compound; space group; theory; result
C16H11BrO; No. 7; r2SCAN+rVV10; "electron effective mass along the b axis 2.7 m_e; me* at 20° from a 3.3 m_e; electron effective mass at 20° from the normal to the ab plane 5.4 m_e"
strontium copper silver antimonide (Sr2Cu4AgSb3); No. 115; r2SCAN; E_f -0.47 eV atom⁻¹
gold vanadium bromide (Au2VBr6); No. 15; r2SCAN+U+rVV10; density of states at the Fermi level with spin-orbit coupling 0.34 per eV per atom
LaY3 intermetallic; No. 194; r2SCAN; "intraband plasma frequency 2.44 eV; rms electron group velocity at EF 3.01 ×10⁵ m/s; interconnect figure of merit ρλ 27.3 ×10⁻¹⁶ Ω m²; lowest plasma frequency ωp 2.13 eV; max. plasma freq. 2.95 eV; ρλ along the most favorable axis 20.0 ×10⁻¹⁶ Ω m²"